Simulation summary

- IrRuBaAs₂, thin film exposing the (100) face, ≈8 Å thick, Ru → Co substitution at the outermost Ru sites: HSEsol (remark: doubtful) work function 3.80 eV
- SnCdEu (space group P6₃mc), (10-10) facet, 16.9 Å thick layer: r2SCAN work function 4.45 eV
- BiAu (space group P6₃/mmc), (10-10) facet, 4.0 Å thick layer: r2SCAN (remark: doubtful) work function 3.64 eV
- AgNbHf (space group P4/nmm), (001) facet, 9.6 Å thick layer: HSEsol+SOC work function 3.99 eV
- delta′-Ti2N (space group I41/amd), (101) surface, 7.4 Å film: PBEsol work function 2.85 eV
- Cu₃Ti (space group P6₃/mmc), (0001) facet, 8.3 Å thick layer: PBEsol work function 4.55 eV
- Y₂Cu₂GeSn (space group P3m1), (11-20) facet, 8.7 Å thick layer: BEEF-vdW work function 3.88 eV
- Zr5AlPb2 (space group I4/mcm), (101) surface, 4.9 Å film: r2SCAN work function 3.73 eV
- VMgN₂ (space group R-3m), (11-20) facet, 7.2 Å thick layer: LDA work function 3.60 eV
- TiRh8, (110) film, about 11 Å thick ({100} on the underlying cubic axes), with Pt for the outermost Rh: PBEsol work function 5.36 eV
- UPt (space group R-3m), (11-20) surface, 5.7 Å film: PBEsol+SOC work function 3.71 eV
- SrLa2P (space group R3m), (11-20) surface, 6.1 Å film: HISS work function 2.54 eV
- Hf₂C (space group R-3m), (11-20) facet, 4.9 Å thick layer: PBEsol work function 3.41 eV
- NiPt₃, thin film exposing the (100) face, ≈8 Å thick, Ni → W substitution at the outermost Ni sites: HISS (remark: doubtful: a missing or small moment may come from starting with too little spin, or none) work function 5.49 eV
- ZrNi2Si2 (space group I4/mmm), (100) surface, 11.2 Å film: LDA work function 4.81 eV
- Ga₂Zr₂La (space group I4/mmm), (100) facet, 8.5 Å thick layer: HSE06 work function 3.32 eV
- In₄MgSr₅ (space group P4/mmm), (110) facet, 5.7 Å thick layer: SCAN+rVV10 work function 2.79 eV
- Rh₃Ti (space group P6₃/mmc), (0001) facet, 10.8 Å thick layer: PBEsol work function 4.80 eV
- FeTlSe₂ (space group C2/m), (100) facet, 10.3 Å thick layer: HSE06 (remark: not the ground state; doubtful) work function 4.06 eV
- Ti2HfMoC4 (space group C2/m), (010) surface, 6.2 Å film: r2SCAN work function 3.89 eV
- Ta5S8, Nb substituting for Ta (site 1 of 3) in a sheet, 1 in 10: vdW-DF2 work function 6.12 eV
- Al₅CoIr₄ (space group P4/mmm), (110) facet, 6.3 Å thick layer: r2SCAN (remark: doubtful) work function 5.03 eV
- Nb₃Zr₂Hf₂N₇ (space group C2/m), (001) facet, 14.0 Å thick layer: HSE06 work function 2.49 eV
- Al₃TiZr₂ (space group P6₃/mmc), (10-10) facet, 14.0 Å thick layer: PBEsol work function 3.94 eV